Relaxed structures from a DFT study of these cases:
- an N vacancy with added 2 H near the interface of Si3N4 on the polar faces of GaN
- an N vacancy near the interface of Si3N4 on the polar faces of GaN

They can include metastable forms and reference structures, such as a clean host or a free molecule. Learned potentials proposed many of the starting structures, and made any amorphous part.

A periodic cell (Ga75H23N145Si50, charge +2, net moment 1 μB), relaxed in r2SCAN:
293
Lattice="11.4786 0 0 -0.4415 11.4701 0 -0.2932 -0.2245 23.9293" pbc="T T T"
H 7.285 10.308 0.021
N 10.158 1.21 0.402
N 0.072 6.594 0.538
N 0.798 3.474 0.685
N 9.214 4.41 0.686
N 1.752 0.453 0.76
N 7.031 1.973 0.797
N 6.205 5.016 0.784
N 3.09 5.76 0.808
N 2.209 8.847 0.812
N 10.582 9.634 0.761
N 4.335 11.084 0.806
N 3.986 2.727 0.924
N 8.344 7.372 0.925
N 5.29 8.078 0.891
N 7.439 10.404 1.012
Ga 8.78 2.489 1.246
Ga 0.414 1.637 1.308
Ga 10.172 7.84 1.341
Ga 0.884 10.204 1.346
Ga 9.256 10.96 1.306
Ga 2.578 3.975 1.413
Ga 11.007 4.816 1.37
Ga 4.855 6.274 1.437
Ga 1.759 7.067 1.385
Ga 6.565 0.282 1.459
Ga 3.423 0.901 1.461
Ga 5.809 3.205 1.49
Ga 7.922 5.585 1.491
Ga 3.951 9.339 1.506
Ga 7.033 8.621 1.562
N 0.386 1.723 3.294
N 8.829 2.496 3.264
N 2.592 4.005 3.342
N 11.011 4.805 3.295
N 1.736 7.068 3.321
N 10.146 7.837 3.299
N 0.85 10.121 3.323
N 9.248 10.925 3.285
N 6.561 0.196 3.406
N 3.498 0.946 3.403
N 5.707 3.268 3.416
N 7.913 5.553 3.398
N 4.82 6.3 3.363
N 3.935 9.357 3.415
N 7.025 8.602 3.462
Ga 1.707 0.443 3.983
Ga 10.123 1.224 3.98
Ga 7.056 1.985 3.987
Ga 3.933 2.733 4.017
Ga 0.829 3.486 3.979
Ga 9.249 4.255 3.977
Ga 6.142 5.036 4.044
Ga 3.044 5.785 4.003
Ga -0.027 6.576 3.996
Ga 8.388 7.339 4.025
Ga 2.147 8.861 4.013
Ga 10.566 9.643 3.961
Ga 7.483 10.421 4.008
Ga 5.252 8.079 4.061
Ga 4.372 11.156 4.06
N 10.115 1.213 5.943
N 7.03 1.978 5.945
N 0.834 3.496 5.932
N 9.239 4.265 5.926
N 3.039 5.79 5.944
N -0.042 6.568 5.939
N 10.552 9.638 5.92
N 1.706 0.447 5.95
N 3.918 2.74 5.965
N 6.134 5.034 5.972
N 8.366 7.339 5.959
N 5.242 8.081 5.987
N 2.145 8.861 5.955
N 7.473 10.404 5.956
N 4.361 11.151 5.998
Ga 6.579 0.197 6.604
Ga 3.463 0.958 6.615
Ga 0.397 1.719 6.618
Ga 8.789 2.482 6.588
Ga 5.692 3.237 6.592
Ga 2.592 4.008 6.604
Ga 11.003 4.775 6.582
Ga 7.911 5.546 6.565
Ga 4.8 6.292 6.612
Ga 1.726 7.075 6.592
Ga 10.128 7.869 6.592
Ga 7.022 8.616 6.578
Ga 3.909 9.361 6.608
Ga 0.826 10.141 6.615
Ga 9.237 10.901 6.603
N 8.771 2.485 8.539
N 5.676 3.227 8.545
N 11.004 4.779 8.535
N 7.891 5.554 8.501
N 1.727 7.074 8.533
N 10.121 7.893 8.542
N 7.003 8.616 8.519
N 3.899 9.345 8.546
N 6.557 0.183 8.562
N 3.455 0.958 8.572
N 0.399 1.717 8.591
N 2.586 4.006 8.561
N 4.793 6.277 8.555
N 0.828 10.138 8.585
N 9.225 10.898 8.564
Ga 9.216 4.289 9.124
Ga -0.047 6.59 9.135
Ga 8.344 7.346 9.116
Ga 5.241 8.074 9.14
Ga 10.096 1.215 9.194
Ga 7.004 1.966 9.185
Ga 3.908 2.736 9.211
Ga 0.837 3.501 9.236
Ga 6.139 5.007 9.155
Ga 3.018 5.787 9.201
Ga 2.141 8.849 9.216
Ga 7.454 10.386 9.184
Ga 4.327 11.129 9.171
Ga 1.715 0.432 9.277
Ga 10.555 9.668 9.275
N 9.199 4.329 11.049
N 8.342 7.369 11.032
N 10.066 1.232 11.138
N 6.142 4.974 11.114
N -0.062 6.624 11.056
N 5.24 8.031 11.079
N 4.278 11.079 11.11
N 6.994 1.947 11.159
N 3.901 2.74 11.179
N 0.828 3.516 11.244
N 3.004 5.782 11.164
N 2.142 8.818 11.177
N 7.43 10.382 11.155
N 1.718 0.417 11.264
N 10.554 9.731 11.31
Ga 6.477 0.139 11.713
Ga 8.775 2.553 11.695
Ga 10.955 4.859 11.65
Ga 7.876 5.615 11.707
Ga 4.801 6.238 11.702
Ga 10.086 7.89 11.726
Ga 6.994 8.577 11.698
Ga 3.926 9.27 11.744
Ga 5.677 3.206 11.764
Ga 1.667 7.043 11.811
Ga 3.491 0.94 11.861
Ga 0.35 1.696 11.854
Ga 2.606 4.022 11.886
Ga 9.127 10.987 11.86
Ga 0.921 10.092 11.998
H 3.763 1.114 13.445
H 0.217 1.526 13.397
N 6.095 -0.029 13.548
N 8.917 2.944 13.551
N 10.766 5.196 13.581
N 8.053 5.769 13.632
N 4.979 6.085 13.616
N 9.978 7.812 13.626
N 6.958 8.271 13.592
N 1.399 7.091 13.745
N 4.036 8.665 13.743
N 2.98 4.226 13.848
N 9.014 -0.02 13.933
N 5.577 3.118 13.895
H -0.047 4.529 13.999
N 1.539 9.791 13.959
H 6.56 3.347 14.094
Si 9.123 4.565 14.081
Si 8.379 7.413 14.148
H 4.243 9.605 14.119
Si 5.47 7.611 14.199
Si -0.241 6.827 14.261
H 0.437 2.671 14.446
Si 4.615 4.63 14.402
Si 2.365 8.324 14.489
H 9.317 10.955 14.478
Si 5.603 1.3 14.571
Si 6.953 11.148 14.621
Si 8.819 1.698 14.704
N 0.522 3.414 15.147
N 7.244 1.35 15.286
Si 2.115 3.938 15.325
Si 0.877 10.587 15.251
N 1.505 0.8 15.517
N 10.652 10.637 15.668
N 9.177 4.329 15.752
N 4.626 0.478 15.902
N 10.081 1.836 15.899
N 3.29 2.77 15.895
N 5.66 7.637 15.908
N 8.442 7.853 15.855
N 6.561 10.163 15.938
N -0.403 6.793 16.011
N 4.714 4.818 16.126
Si 10.584 3.462 16.176
N 2.776 8.041 16.179
Si -0.133 0.794 16.272
Si 2.995 1.16 16.297
H 9.018 5.125 16.356
N 1.941 5.283 16.408
Si 7.007 8.571 16.447
Si 9.785 7.588 16.889
Si 4.344 7.935 16.904
N 1.268 10.03 16.896
Si 5.242 10.865 16.924
Si 4.529 3.345 17.023
H 6.386 2.04 17.095
Si 3.43 5.398 17.229
Si 0.477 5.773 17.161
Si -0.384 10.191 17.292
N 4.216 9.583 17.534
N 11.072 4.215 17.608
Si 2.481 9.179 17.63
N 5.652 2.34 17.744
H 6.801 6.052 17.825
N 10.286 8.909 17.933
N -0.166 0.311 17.996
N 2.575 1.337 17.968
N 9.391 6.439 18.084
N 4.037 6.704 18.111
N 6.789 0.109 18.191
N 3.451 3.984 18.21
N 7.033 8.743 18.157
H 1.869 0.673 18.271
H 8.696 2.176 18.579
N 0.602 6.759 18.597
Si 7.915 6.006 18.783
Si 7.313 10.339 18.873
N 9.601 2.21 19.04
Si 2.657 2.706 19.003
Si 10.041 3.889 19.032
Si 5.864 1.26 19.189
N 8.349 4.439 19.314
Si 10.272 0.67 19.367
Si 10.557 6.514 19.37
N 2.075 8.893 19.373
N 8.919 10.646 19.452
Si 10.079 9.293 19.631
Si 6.464 8.114 19.731
Si 4.261 6.28 19.832
N 4.891 -0.056 19.989
N 1.3 3.022 20.047
Si 1.595 7.293 19.956
N 5.42 4.919 20.139
N 10.917 4.973 20.066
N 3.821 2.324 20.177
N 7.49 6.866 20.245
N 2.551 5.866 20.289
N 9.901 7.768 20.323
N 4.856 7.913 20.292
N 6.583 9.748 20.316
N 6.414 2.483 20.368
Si 7.133 4.045 20.422
Si 1.113 4.664 20.604
N -0.072 9.914 20.59
Si 1.659 10.129 20.647
N 2.048 0.419 20.757
Si 4.932 3.394 20.762
Si 4.727 9.728 20.814
Si 3.725 0.777 20.893
N 10.809 0.891 21.068
H -0.471 10.716 21.097
Si 0.887 1.671 21.173
Si 8.692 7.37 21.468
N 0.709 7.341 21.586
H 0.145 8.193 21.566
N 3.093 9.908 21.714
Si 7.209 10.059 21.916
N 7.387 4.371 22.146
N 8.251 0.258 22.153
N 0.768 4.743 22.318
N 8.188 8.737 22.316
N 4.712 3.695 22.445
N 9.563 6.03 22.372
N 5.497 10.067 22.422
H 7.445 0.786 22.507
N 4.208 0.949 22.532
Si 9.677 1.234 22.45
N 9.941 3.017 22.462
Si -0.155 6.188 22.648
H 5.548 6.198 22.605
H 2.421 2.744 22.651
Si 8.951 4.415 22.837
Si 0.216 3.194 22.861
Si 5.904 4.805 22.959
Si 4.067 10.805 22.991
Si 3.778 2.459 23.145
H 2.768 5.512 23.715
H 1.981 8.627 23.719
H 10.205 9.396 23.67
H 7.989 7.299 23.843
H 5.048 7.93 23.802

A periodic cell (Ga75H23N145Si50, charge +3), relaxed in r2SCAN:
293
Lattice="11.4786 0 0 -0.4415 11.4701 0 -0.2932 -0.2245 23.9293" pbc="T T T"
H 7.203 10.403 0.001
N 10.087 1.244 0.364
N 0.061 6.614 0.527
N 6.695 2.074 0.64
N 1.727 0.466 0.672
N 0.808 3.494 0.676
N 9.186 4.435 0.664
N 3.065 5.756 0.72
N 10.555 9.67 0.749
N 6.207 5.068 0.806
N 2.173 8.841 0.815
N 4.297 11.038 0.806
N 4.07 2.693 0.906
N 8.337 7.427 0.909
N 5.268 8.096 0.884
N 7.387 10.477 0.99
Ga 8.674 2.537 1.153
Ga 0.399 1.651 1.301
Ga 2.677 4.021 1.331
Ga 0.87 10.21 1.335
Ga 9.219 10.976 1.307
Ga 3.388 0.923 1.441
Ga 11.002 4.835 1.377
Ga 4.747 6.295 1.389
Ga 1.808 7.01 1.367
Ga 10.166 7.877 1.354
Ga 6.468 0.286 1.482
Ga 7.909 5.653 1.498
Ga 6.997 8.658 1.549
Ga 3.905 9.306 1.535
Ga 5.73 3.409 1.731
N 8.737 2.501 3.156
N 0.351 1.731 3.261
N 2.59 3.991 3.3
N 10.985 4.81 3.281
N 1.71 7.076 3.321
N 10.13 7.856 3.295
N 0.828 10.142 3.301
N 9.215 10.941 3.267
N 6.524 0.238 3.391
N 3.461 0.951 3.383
N 7.896 5.582 3.395
N 4.809 6.319 3.353
N 7.003 8.63 3.445
N 3.909 9.366 3.428
N 5.69 3.306 3.558
Ga 10.081 1.245 3.944
Ga 1.677 0.45 3.992
Ga 7.031 1.992 4.047
Ga 0.828 3.499 3.954
Ga 9.216 4.265 3.952
Ga 3.029 5.786 3.98
Ga -0.041 6.59 3.998
Ga 8.373 7.372 4.031
Ga 2.115 8.862 4.017
Ga 10.548 9.662 3.962
Ga 7.454 10.438 4.01
Ga 3.874 2.732 4.053
Ga 6.128 5.115 4.104
Ga 5.23 8.089 4.066
Ga 4.327 11.165 4.069
N 1.686 0.458 5.944
N 10.09 1.235 5.904
N 0.82 3.506 5.905
N 9.219 4.266 5.896
N 3.026 5.796 5.93
N -0.063 6.577 5.933
N 10.534 9.656 5.911
N 7.45 10.421 5.946
N 7.017 1.985 5.968
N 3.897 2.744 5.981
N 6.124 5.059 6.006
N 8.351 7.356 5.954
N 5.228 8.096 5.986
N 2.123 8.874 5.953
N 4.342 11.166 5.995
Ga 6.558 0.202 6.627
Ga 3.442 0.966 6.636
Ga 0.377 1.735 6.611
Ga 8.778 2.495 6.603
Ga 5.672 3.254 6.61
Ga 2.572 4.023 6.612
Ga 10.988 4.781 6.572
Ga 7.907 5.562 6.579
Ga 4.775 6.312 6.629
Ga 1.712 7.08 6.589
Ga 10.115 7.884 6.597
Ga 7.006 8.628 6.587
Ga 3.891 9.371 6.613
Ga 0.809 10.152 6.625
Ga 9.218 10.919 6.598
N 8.764 2.494 8.54
N 5.667 3.236 8.55
N 10.996 4.784 8.521
N 7.892 5.563 8.504
N 1.719 7.083 8.525
N 10.115 7.904 8.539
N 6.998 8.625 8.52
N 3.892 9.355 8.546
N 6.546 0.19 8.57
N 3.445 0.966 8.579
N 0.388 1.726 8.579
N 2.576 4.015 8.558
N 4.784 6.289 8.56
N 0.819 10.15 8.587
N 9.216 10.911 8.553
Ga 9.214 4.297 9.135
Ga -0.053 6.595 9.134
Ga 8.341 7.355 9.125
Ga 10.091 1.224 9.2
Ga 6.995 1.976 9.199
Ga 3.897 2.75 9.227
Ga 0.831 3.51 9.243
Ga 6.133 5.018 9.162
Ga 3.009 5.796 9.211
Ga 5.234 8.083 9.151
Ga 2.134 8.854 9.221
Ga 7.448 10.394 9.193
Ga 4.315 11.137 9.185
Ga 1.707 0.443 9.287
Ga 10.547 9.679 9.279
N 8.346 7.373 11.038
N 10.068 1.236 11.139
N 9.201 4.33 11.055
N 6.144 4.979 11.11
N -0.06 6.626 11.054
N 5.245 8.039 11.084
N 4.275 11.086 11.119
N 6.993 1.95 11.165
N 3.898 2.752 11.183
N 0.827 3.518 11.239
N 3.002 5.789 11.155
N 2.145 8.825 11.177
N 7.43 10.386 11.157
N 1.724 0.428 11.276
N 10.555 9.738 11.311
Ga 6.477 0.142 11.721
Ga 8.774 2.555 11.702
Ga 10.961 4.86 11.653
Ga 7.874 5.616 11.712
Ga 4.796 6.239 11.708
Ga 10.094 7.893 11.729
Ga 6.998 8.58 11.708
Ga 5.674 3.214 11.782
Ga 1.674 7.043 11.812
Ga 3.93 9.273 11.752
Ga 3.501 0.961 11.861
Ga 0.351 1.707 11.859
Ga 2.599 4.041 11.934
Ga 9.126 10.992 11.863
Ga 0.928 10.099 11.998
H 0.213 1.513 13.402
H 3.85 1.139 13.473
N 6.078 -0.057 13.552
N 8.932 2.937 13.559
N 10.793 5.184 13.59
N 8.079 5.762 13.63
N 4.999 6.075 13.61
N 9.998 7.808 13.632
N 6.977 8.265 13.602
N 1.404 7.115 13.74
N 4.057 8.658 13.749
N 2.946 4.222 13.824
N 9 -0.016 13.938
N 5.567 3.117 13.873
H -0.011 4.522 14.001
N 1.579 9.814 13.959
H 6.538 3.35 14.112
Si 9.143 4.558 14.08
Si 8.399 7.401 14.138
H 4.272 9.6 14.116
Si 5.489 7.583 14.191
Si -0.216 6.821 14.253
Si 4.552 4.619 14.359
Si 5.532 1.287 14.544
H 0.42 2.652 14.451
Si 2.385 8.324 14.473
H 9.3 10.952 14.474
Si 6.937 11.152 14.621
Si 8.794 1.698 14.712
N 0.537 3.369 15.176
Si 0.904 10.595 15.246
N 7.21 1.348 15.279
Si 2.167 3.854 15.284
N 1.519 0.797 15.567
N 10.671 10.632 15.66
N 9.195 4.324 15.756
N 4.625 0.412 15.938
N 10.059 1.821 15.924
N 3.341 2.69 15.918
N 5.688 7.609 15.91
N 8.467 7.829 15.857
N 6.582 10.147 15.941
N -0.377 6.769 16.015
N 4.702 4.79 16.107
Si 10.593 3.444 16.177
N 2.8 8.021 16.177
Si -0.128 0.795 16.251
H 9.036 5.126 16.348
Si 3.013 1.127 16.365
N 1.955 5.212 16.417
Si 7.031 8.554 16.426
Si 9.812 7.565 16.874
Si 4.372 7.888 16.9
N 1.293 10.018 16.899
Si 5.252 10.822 16.911
Si 4.533 3.309 16.996
H 6.371 1.989 17.063
Si 0.506 5.733 17.138
Si 3.444 5.346 17.214
Si -0.358 10.185 17.27
N 11.069 4.196 17.627
Si 2.522 9.154 17.577
N 4.255 9.533 17.561
N 5.677 2.32 17.745
H 6.808 6.044 17.853
N 10.323 8.894 17.914
N -0.143 0.307 17.996
N 2.589 1.249 18.073
N 9.417 6.435 18.101
N 4.052 6.657 18.111
N 7.078 8.725 18.149
N 6.818 0.078 18.191
N 3.503 3.961 18.249
H 1.735 0.719 18.258
H 8.778 2.154 18.463
N 0.63 6.717 18.603
Si 7.941 6.002 18.789
Si 7.351 10.318 18.856
Si 2.71 2.682 19.001
Si 10.046 3.879 19.036
Si 5.913 1.241 19.148
N 9.597 2.197 19.07
N 8.361 4.434 19.331
Si 10.293 0.666 19.352
Si 10.583 6.509 19.37
N 2.14 8.838 19.353
N 8.957 10.634 19.453
Si 10.12 9.294 19.586
Si 6.495 8.099 19.705
Si 4.293 6.241 19.811
Si 1.629 7.26 19.928
N 4.887 -0.07 19.991
N 1.314 3.011 20.029
N 10.941 4.958 20.105
N 5.426 4.883 20.208
N 3.779 2.33 20.281
N 2.568 5.833 20.299
N 7.527 6.87 20.254
N 9.96 7.789 20.327
N 4.889 7.881 20.276
N 6.607 9.737 20.304
N 6.431 2.442 20.382
Si 7.135 4.036 20.424
Si 1.155 4.676 20.515
N 0.021 9.97 20.485
Si 1.743 10.002 20.618
Si 4.95 3.35 20.825
Si 4.772 9.682 20.788
Si 3.84 0.806 20.984
H -0.382 10.743 21.028
N 10.845 0.92 21.078
N 2.096 0.431 21.184
Si 0.867 1.774 21.195
Si 8.725 7.401 21.448
H 0.171 8.208 21.535
N 0.744 7.365 21.588
N 3.126 9.854 21.715
H 7.451 0.881 21.832
Si 7.242 10.043 21.904
N 8.245 0.278 22.071
N 7.416 4.386 22.143
H 2.023 0.182 22.194
N 0.856 4.79 22.327
N 8.263 8.769 22.312
Si 9.662 1.247 22.434
N 9.978 3.062 22.441
N 9.588 6.054 22.353
N 5.535 9.957 22.418
N 4.868 3.552 22.528
N 4.417 0.861 22.578
H 5.509 6.182 22.585
Si -0.175 6.286 22.666
Si 8.963 4.457 22.828
Si 0.202 3.202 22.908
H 1.731 4.989 22.872
Si 5.926 4.823 22.973
Si 4.125 10.678 23.009
Si 4.878 2.165 23.513
H 1.97 8.6 23.725
H 10.158 9.415 23.659
H 7.988 7.353 23.827
H 5.005 7.951 23.795

A periodic cell (Ga75H23N145Si50, charge +3), relaxed in r2SCAN:
293
Lattice="11.4786 0 0 -0.4415 11.4701 0 -0.2932 -0.2245 23.9293" pbc="T T T"
H 7.192 10.389 0.004
N 10.078 1.239 0.366
N 0.064 6.596 0.52
N 6.68 2.06 0.634
N 0.821 3.478 0.641
N 1.705 0.463 0.725
N 9.189 4.416 0.657
N 3.069 5.752 0.719
N 6.218 5.063 0.829
N 2.166 8.838 0.818
N 10.55 9.66 0.751
N 4.279 11.041 0.806
N 4.062 2.693 0.928
N 8.338 7.417 0.913
N 5.264 8.094 0.885
N 7.38 10.469 0.992
Ga 8.663 2.523 1.154
Ga 0.388 1.652 1.313
Ga 2.675 4.017 1.331
Ga 0.862 10.206 1.347
Ga 9.214 10.967 1.307
Ga 3.373 0.92 1.449
Ga 11.01 4.811 1.36
Ga 4.749 6.291 1.395
Ga 1.812 7.006 1.363
Ga 10.166 7.868 1.355
Ga 6.452 0.275 1.476
Ga 7.922 5.642 1.507
Ga 3.9 9.308 1.533
Ga 6.995 8.65 1.55
Ga 5.73 3.397 1.734
N 8.732 2.495 3.157
N 0.343 1.736 3.273
N 2.587 3.99 3.303
N 10.987 4.803 3.269
N 1.711 7.072 3.319
N 10.131 7.851 3.295
N 0.825 10.134 3.314
N 9.214 10.936 3.268
N 6.521 0.232 3.39
N 3.46 0.949 3.395
N 7.902 5.577 3.402
N 4.81 6.316 3.358
N 7.003 8.624 3.447
N 3.908 9.363 3.429
N 5.691 3.301 3.564
Ga 10.077 1.24 3.948
Ga 1.673 0.448 3.992
Ga 7.028 1.985 4.049
Ga 0.828 3.498 3.96
Ga 9.221 4.258 3.952
Ga 3.029 5.783 3.981
Ga -0.04 6.583 3.993
Ga 8.375 7.368 4.033
Ga 2.114 8.857 4.02
Ga 10.546 9.657 3.966
Ga 7.452 10.434 4.009
Ga 3.873 2.73 4.055
Ga 6.13 5.111 4.104
Ga 5.229 8.087 4.067
Ga 4.325 11.162 4.072
N 1.686 0.457 5.948
N 10.09 1.232 5.909
N 0.822 3.506 5.911
N 9.223 4.263 5.897
N 3.028 5.795 5.932
N -0.061 6.574 5.931
N 10.534 9.653 5.916
N 7.452 10.419 5.947
N 7.019 1.982 5.971
N 3.898 2.744 5.985
N 6.127 5.058 6.009
N 8.354 7.354 5.957
N 5.23 8.095 5.989
N 2.125 8.871 5.957
N 4.343 11.164 6
Ga 6.559 0.199 6.627
Ga 3.442 0.966 6.636
Ga 0.379 1.733 6.612
Ga 8.78 2.493 6.604
Ga 5.673 3.253 6.61
Ga 2.575 4.023 6.614
Ga 10.99 4.78 6.575
Ga 7.911 5.56 6.579
Ga 4.778 6.311 6.629
Ga 1.713 7.079 6.59
Ga 10.118 7.881 6.598
Ga 7.008 8.626 6.587
Ga 3.892 9.369 6.615
Ga 0.81 10.151 6.626
Ga 9.219 10.917 6.599
N 8.769 2.495 8.543
N 10.999 4.786 8.525
N 7.897 5.564 8.505
N 1.722 7.085 8.528
N 10.119 7.903 8.542
N 7.002 8.624 8.521
N 3.894 9.355 8.549
N 6.551 0.19 8.573
N 3.448 0.967 8.582
N 0.392 1.727 8.583
N 5.671 3.236 8.552
N 2.579 4.018 8.561
N 4.787 6.29 8.562
N 0.823 10.151 8.591
N 9.221 10.911 8.556
Ga 9.218 4.298 9.137
Ga -0.049 6.596 9.139
Ga 8.345 7.355 9.127
Ga 10.095 1.224 9.202
Ga 7 1.977 9.198
Ga 3.901 2.752 9.226
Ga 0.835 3.511 9.244
Ga 6.138 5.019 9.161
Ga 3.013 5.798 9.211
Ga 5.239 8.085 9.152
Ga 2.137 8.855 9.225
Ga 7.453 10.393 9.192
Ga 4.319 11.138 9.183
Ga 1.71 0.444 9.289
Ga 10.551 9.678 9.281
N 8.353 7.374 11.043
N 10.075 1.238 11.142
N 9.207 4.333 11.059
N 6.15 4.984 11.109
N -0.053 6.629 11.06
N 5.251 8.045 11.086
N 4.281 11.09 11.119
N 7 1.953 11.165
N 3.903 2.757 11.185
N 0.833 3.522 11.241
N 3.007 5.795 11.156
N 2.149 8.829 11.183
N 7.44 10.386 11.156
N 1.731 0.432 11.283
N 10.562 9.738 11.316
Ga 6.487 0.142 11.713
Ga 8.781 2.557 11.704
Ga 10.967 4.863 11.654
Ga 7.879 5.618 11.715
Ga 4.803 6.246 11.703
Ga 10.1 7.894 11.735
Ga 7.005 8.583 11.71
Ga 5.681 3.219 11.778
Ga 1.681 7.047 11.819
Ga 3.935 9.277 11.755
Ga 3.51 0.965 11.857
Ga 0.357 1.712 11.863
Ga 2.604 4.047 11.933
Ga 9.134 10.993 11.864
Ga 0.933 10.102 12.005
H 0.22 1.529 13.407
N 6.097 -0.064 13.542
H 3.886 1.147 13.473
N 8.947 2.937 13.563
N 10.803 5.185 13.595
N 8.087 5.762 13.636
N 5.007 6.085 13.603
N 10.005 7.808 13.641
N 6.985 8.269 13.606
N 2.948 4.24 13.825
N 1.41 7.118 13.751
N 4.058 8.665 13.756
N 9.017 -0.021 13.94
N 5.577 3.124 13.867
H -0.001 4.524 14.003
N 1.577 9.817 13.973
H 6.548 3.36 14.105
Si 9.153 4.558 14.084
Si 8.404 7.402 14.145
H 4.274 9.607 14.121
Si 5.492 7.591 14.192
Si 4.561 4.63 14.349
Si -0.209 6.821 14.26
Si 5.546 1.284 14.523
H 0.434 2.657 14.468
Si 2.387 8.332 14.484
H 9.316 10.948 14.479
Si 6.95 11.148 14.617
Si 8.809 1.691 14.709
N 0.55 3.374 15.194
N 7.222 1.346 15.267
Si 2.181 3.863 15.289
Si 0.906 10.599 15.262
N 1.525 0.805 15.566
N 10.677 10.634 15.688
N 9.209 4.329 15.761
N 4.641 0.415 15.915
N 10.067 1.818 15.93
N 3.365 2.705 15.904
N 5.684 7.619 15.912
N 8.472 7.833 15.865
N 6.588 10.149 15.94
N -0.37 6.763 16.029
N 4.722 4.806 16.093
Si 10.597 3.438 16.18
N 2.794 8.03 16.192
Si -0.117 0.796 16.277
Si 3.038 1.137 16.325
H 9.048 5.132 16.352
Si 7.031 8.556 16.431
N 1.967 5.196 16.457
Si 9.816 7.57 16.886
Si 4.369 7.904 16.906
N 1.303 10.041 16.918
Si 5.259 10.831 16.907
H 6.415 1.978 17.032
Si 4.583 3.312 16.967
Si 3.479 5.349 17.219
Si 0.513 5.735 17.152
Si -0.35 10.192 17.301
Si 2.519 9.167 17.605
N 4.255 9.548 17.57
N 5.732 2.331 17.715
N 11.053 4.163 17.659
H 6.783 6.067 17.828
N 10.341 8.886 17.94
N -0.151 0.315 18.02
N 2.693 1.283 18.03
N 9.401 6.421 18.094
N 4.063 6.668 18.117
N 6.832 0.082 18.182
N 3.579 3.959 18.244
N 7.069 8.722 18.155
H 2.095 0.566 18.417
H 8.813 2.111 18.4
N 0.616 6.688 18.634
Si 7.905 6.027 18.775
Si 7.346 10.315 18.859
Si 2.799 2.682 18.98
Si 9.939 3.893 19.038
Si 5.939 1.25 19.139
N 9.565 2.187 19.09
H 0.546 3.034 19.084
N 8.291 4.445 19.313
Si 10.279 0.648 19.372
Si 10.553 6.495 19.376
N 2.089 8.879 19.366
N 8.946 10.618 19.462
Si 10.109 9.278 19.621
Si 6.463 8.115 19.716
N 1.242 3.024 19.849
Si 4.282 6.275 19.826
Si 1.61 7.302 19.944
N 4.903 0.027 19.996
N 10.892 4.934 20.108
N 5.392 4.917 20.249
N 2.555 5.856 20.291
N 7.49 6.872 20.251
N 9.921 7.758 20.326
N 4.86 7.909 20.287
N 6.58 9.753 20.302
N 3.607 2.448 20.446
N 6.348 2.482 20.367
Si 7.073 4.067 20.428
Si 1.132 4.748 20.487
N -0.041 9.896 20.596
Si 1.691 10.1 20.643
N 2.098 0.386 20.8
Si 4.744 9.735 20.792
Si 4.895 3.385 20.869
Si 3.759 0.829 20.97
N 10.837 0.898 21.085
H -0.451 10.656 21.146
Si 0.934 1.59 21.191
Si 8.693 7.39 21.453
N 0.723 7.346 21.589
H 0.176 8.213 21.551
N 3.114 9.879 21.702
H 7.422 0.884 21.931
Si 7.214 10.055 21.904
N 8.241 0.284 22.066
N 7.419 4.371 22.142
N 0.871 4.763 22.288
N 8.225 8.764 22.304
Si 9.66 1.242 22.44
N 10.006 3.046 22.426
N 9.576 6.042 22.357
N 5.512 10.014 22.416
N 4.319 0.882 22.581
N 4.869 3.572 22.568
H 5.553 6.19 22.616
Si -0.187 6.275 22.666
Si 8.971 4.436 22.823
H 1.746 4.971 22.829
Si 0.241 3.16 22.863
Si 5.945 4.823 23.002
Si 4.071 10.703 22.999
Si 4.841 2.162 23.517
H 1.961 8.61 23.728
H 10.17 9.412 23.66
H 7.984 7.338 23.831
H 4.998 7.949 23.796
